Simulation summary

With PET-OMAD-S (machine-learned potential), we obtain for the (11-20) surface of Sn2SSe (R-3m) (6.2 Å film) a surface formation energy of 0.58 J/m2.